Calculations on monoclinic Hf<sub>6</sub>Ta<sub>2</sub>Si<sub>2</sub>GeC (C2) with BLYP (remark: doubtful: it includes the strain energy of another functional's geometry) yield an energy of mixing from Hf3TaSiGe and Hf3TaSiC in the Aem2 structure of 50.01 meV/atom.
With HSE06, we obtain for substitutional thallium on the mercury site in monoclinic Cd<sub>3</sub>Hg<sub>2</sub>S<sub>3</sub>Se<sub>2</sub> (C2) (site fraction 1/6) a calculated gap between filled and empty levels of 0.000 eV.
Calculations on neutral antisite silicon on the palladium sublattice (11-fold site) in tetragonal YPd<sub>5</sub>Si (P4/mmm) (calculated in a cell of 28 atoms) with HISS yield a density of states within about 0.4 eV of the Fermi level of 0.227 states/eV per atom.
With PBEsol+DMFT, we obtain for substitutional zirconium on the nickel site in L12 PtNi<sub>3</sub> (site fraction 1/24) a largest lasting moment of a d shell in the paramagnet of 0.415 μB and a largest instantaneous moment of a d shell of 1.059 μB.
Calculations on tetragonal Pd<sub>4</sub>GeSe<sub>8</sub> (I-4m2) with optB88-vdW yield a density of states within about 0.4 eV of the Fermi level of 0.542 states/eV per atom.
Calculations on a (10-10) film of YZn2Ga (about 7 Å thick (on the ordered crystal's own axes), with Gd for the outermost Y) with PBEsol+U+SOC yield a density of states within about 0.2 eV of the Fermi level of 0.509 states/eV per atom, a largest spin moment on one atom of 6.968 μB and a largest orbital moment on one atom, in size of 0.006 μB.
Calculations on the rhombohedral SnGe<sub>8</sub>C (11-20) surface (R3m) (film thickness 5.9 Å) with PET-MAD-S 1.6 (machine-learned potential) yield a surface energy of 0.74 J/m².
With HSE06, we obtain for substitutional scandium on the tin site (10-fold site) in hexagonal Pt<sub>2</sub>Sn<sub>3</sub> (P6<sub>3</sub>/mmc) (16.7% Sc substitution) a density of states within about 0.4 eV of the Fermi level of 0.233 states/eV per atom.
With PBEsol, we obtain for monoclinic YSc<sub>2</sub>InN<sub>4</sub> (C2/m) a formation energy of -1.43 eV per atom.
Calculations on substitutional iron on the copper site in tetragonal WPt<sub>9</sub>Cu<sub>2</sub> (P4/mmm) (site fraction 1/8) with PBEsol (remark: doubtful) yield a net spin moment of the cell of 4.644 μB.
With HSE06, we obtain for PdAl4Si (R-3m) a calculated band gap of 0.00 eV.
With PET-OMat-S (machine-learned potential), we obtain for the rhombohedral K<sub>3</sub>LaBr<sub>6</sub> (11-20) surface (R-3) (film thickness 4.1 Å) a surface energy of 0.21 J/m².
Calculations on a sheet of AgHS (Aem2) (1 layer) with HSE06+D3 yield a cleavage energy of 0.33 J/m².
Calculations on a neutral silicon self-interstitial in cubic barium silicide (P4<sub>3</sub>32) (calculated in a cell of 24 atoms) with LAK yield a calculated widest gap near the Fermi level of 0.239 eV and a calculated gap between filled and empty levels of 0.239 eV. Experiment gives undoped BaSi2 (Pnma) a band gap of 1.3 eV.
Calculations on the tetragonal Sn<sub>3</sub>AsTe<sub>2</sub> (110) surface (I4/mmm) (film thickness 6.1 Å) with PBEsol yield a surface energy of 0.21 J/m².
Calculations on substitutional zinc on the cadmium site (next to 4 Se) in monoclinic Cd<sub>4</sub>HgS<sub>3</sub>Se<sub>2</sub> (Cm) (site fraction 1/12) with LAK (remark: doubtful: it includes the strain energy of another functional's geometry) yield a substitution energy of -0.18 eV.
Calculations on the (110) surface of Zr2AgIn (P4/mmm) (6.6 Å film) with r2SCAN+rVV10 yield a surface energy of 1.66 J/m².
Calculations on ScHCl (R-3m) with LDA yield a density of states within about 0.2 eV of the Fermi level of 0.210 states/eV per atom.
With PBEsol, we obtain for a neutral Al vacancy in Sr3AlO (Pm-3m) (40-atom cell, from the pure elements) a formation energy of 0.73 eV.
With r2SCAN, we obtain for the BeAg2SnTe4 (100) surface (No. 121) (6.1 Å thick) a mean distance to the nearest neighbour of 2.616 Å, a distance between the film's outermost nuclei of 5.967 Å and a shortest distance between two atoms of 2.525 Å.
Calculations on substitutional platinum on the iridium site (10-fold site) in hexagonal ZrIrSn (P-62c) (site fraction 1/12) with SCAN+rVV10 yield a density of states within about 0.4 eV of the Fermi level of 0.325 states/eV per atom.
With HISS+SOC, we obtain for the monoclinic Pb<sub>5</sub>CdS<sub>6</sub> (100) surface (C2/m) (film thickness 10.1 Å) an electron affinity of 4.41 eV.
Calculations on the tetragonal TaNbSn (100) surface (I4mm) (film thickness 3.5 Å) with LDA (remark: doubtful: it includes the strain energy of another functional's geometry) yield a surface energy of 2.23 J/m².
Calculations on the hexagonal Mo<sub>4</sub>InGeC<sub>2</sub> (11-20) surface (P-6m2) (film thickness 4.7 Å) with PBEsol yield a work function of 4.15 eV.